When the (010) VCoNi2Si5 surface in No. 44 (5.7 Å film) is calculated with hybrid DFT (HSE06) (remark: doubtful: it includes the strain energy of another functional's geometry), the surface energy per unit area is 2.0 J/m².
We ran rVV10 on Al substituting for Sb in Sb2Se2Te in R-3m (1 in 26) and found that its energy of substitution is -0.8 eV.
When substitutional Al on the Ga site (Al_Ga) in Ag2GaGeTe4 in No. 82 (1 in 4) is calculated with DFT (r2SCAN), the density of electronic states g(E) within roughly 0.4 eV on either side of the Fermi level is 0.312 states/eV per atom.
We ran DFT (r2SCAN) on Ru2IrRhCo3 in Pm and found that its magnetic moment is 0.9 μB/atom.
We ran DFT (PBEsol) on substitutional Se on the As site (Se_As) (site 2 of 2) in In4P2AsSb in No. 8 (1 in 4) and found that its calculated HOMO-LUMO energy gap ΔE_HL is 0.000 eV.
We ran DFT (PBEsol) on a neutral W vacancy (V_W) in Zr2WTi2C5 in No. 160 (40-atom cell) and found that its density of electronic states g(E) within roughly 0.4 eV on either side of the Fermi level is 0.255 states/eV per atom.
We ran DFT (PBEsol) on the (110) MnRhNiGa surface in No. 216 (4.2 Å film) and found that its surface energy per unit area is 1.9 J/m².
When the (101) MnAl surface in No. 141 (9.9 Å film) is calculated with PBEsol+DMFT, the calculated energy gap is 0.0 eV.
We ran r²SCAN+rVV10 on substitutional vanadium on the Sn site in a sheet of Hf2SnSe6 (1 in 4) and found that its electron affinity χ is 5.8 eV.
When a neutral native As interstitial (As_i) in Sc5TiAs6 in No. 12 (36-atom cell, from the pure elements) is calculated with r²SCAN+SOC (remark: doubtful: it includes the strain energy of another functional's geometry), the ΔE_f is 4.3 eV.
We ran DFT (r2SCAN) on a neutral Ni vacancy (V_Ni) (site 5 of 7) in PtNi14Cu in No. 38 (48-atom cell) and found that its density of electronic states g(E) within roughly 0.4 eV on either side of the Fermi level is 1.124 states/eV per atom, its spin polarization ratio near the Fermi energy is -71.38 %, its net spin magnetic moment per cell is 30.25 μB and its highest spin moment of any atom is 0.849 μB.
We ran AM05 on substitutional Au on the Pt site (Au_Pt) in Pt4Cu3Al in No. 12 (1 in 16) and found that its density of electronic states g(E) within roughly 0.4 eV on either side of the Fermi level is 0.408 states/eV per atom.